compound  symmetry  system  method  remark  result
gas-phase reaction SiF3(OSiH3) → SiF3 + OSiH3  -  -  r²SCAN-D4//PBE0-D3(BJ)  not checked against measurements  bond dissociation enthalpy at 298 K 566.9 kJ/mol
wurtzite GaN  P63mc  F on N's site, charge +1, spin 1/2, about Cs symmetry, nucleus: N with 4 Ga at 1.90 to 1.98 Å, 3.29 Å from the atom with the most spin  HSE06 hybrid DFT  this charge is never the stable one  principal ¹⁴N hyperfine value (smallest in size) 4.64 MHz; principal ¹⁴N hyperfine value (middle in size) 4.68 MHz; principal ¹⁴N hyperfine value (largest in size) 6.53 MHz; core-polarization part of the isotropic ¹⁴N hyperfine coupling -0.44 MHz
Ru at the Σ3(111)[1-10] symmetric tilt CTB of fcc Cu  -  replacing Cu, 1.51 solute atoms per nm²  PBEsol + Landauer transport  the same calculation in r2SCAN missed its lab check on pure metals' clean boundaries; the solute hardly binds there; the solute's site lies off the boundary plane; may not be converged  specific resistance added to the clean boundary's 0.196 fΩ m²; specific resistance 0.223 fΩ m²; mean electron reflection probability 19.9 %; Landauer conductance per area 0.8924 ×10¹⁵ S/m²
gas-phase reaction NbCl5 + H2 → NbHCl4 + HCl  -  -  PBE0-D3(BJ)  not checked against measurements  reaction enthalpy at 298 K 92.7 kJ/mol; reaction entropy at 298 K and 1 bar 38 J/(mol K)
Zr_Co defect 0.7 Å beneath the Si-terminated (111) surface of CoSi$_2$  -  -  rev-vdW-DF2  this method missed its lab check on pure metals; the thin clean slab is slightly more stable with its upper planes slid; reference state: a host atom moved far off its site  segregation energy (from the like site 3.8 Å deep, negative if this site is favored) -1.09 eV
amorphous MoO$_3$ with 4.1 OH/nm² (model of the native oxide on Mo)  -  reaction Ru(dmpd)2 → Ru(dmpd)* + dmpd* (Ru(dmpd)2 = bis(2,4-dimethylpentadienyl)ruthenium), A = 1.46 nm² per cell  HSE06-D3(BJ)//r²SCAN+rVV10  r2SCAN+rVV10 missed its lab check on barriers; a structure isn't fully relaxed; from a constrained structure, not a true saddle; includes a surface proton's move; its electronic state is in doubt; one patch of a glass that a learned potential made  activation barrier (from the adsorbed state) 2.30 eV
monoclinic HfO$_2$  -  Rh at the Hf position (RhHf), μ$_{tot}$(q = 0) = 1 μB, μ$_{tot}$(q = -1) = 0 μB  HSE06 hybrid DFT  the host also self-traps holes; such values missed their lab check  emission width at 0 K (hole capture at charge -1) 0.50 eV
the gas-phase reaction BH3(py) → BH3 + pyridine  -  py: pyridine  PBE0-D3(BJ)  this method missed its lab check  bond dissociation enthalpy at 298 K 152.2 kJ/mol; reaction entropy at 298 K and 1 bar 139 J/(mol K)
SiC adsorbed on Si-terminated t-MoSi$_2$(112)  -  -  rev-vdW-DF2  the surface itself rearranges  shortest bond from adsorbate C to surface Si 1.83 Å; shortest bond from adsorbate C to surface Mo 2.30 Å; shortest bond from adsorbate Si to surface Si 2.45 Å; shortest bond from adsorbate Si to surface Mo 2.71 Å; C-Si bond length within the adsorbate 1.90 Å
clean (100)-oriented TiN surface  -  reaction phenol → C6H5O* + H* (by C-H scission, with the H going to the surface's N), A = 1.16 nm² per cell  rev-vdW-DF2//r²SCAN+rVV10  not checked against measurements  reaction energy (from the separated reactants to the adsorbed products) 0.22 eV
RuCpEt(CO)2 adsorbed on diamond(100)-(2×1), with one H on each dimer atom  -  associative (non-dissociative) adsorption at 0.99 nm⁻²  r²SCAN+rVV10  -  net Bader charge on the adsorbate -0.02 e; vacuum level shift on adsorption 0.12 eV
zinc blende AlN with Cr on 16.7% of the cation sites  -  stress-free, one quasi-random Al40Cr8N48 cell  r2SCAN meta-GGA  not checked against measurements  lattice constant a 4.393 Å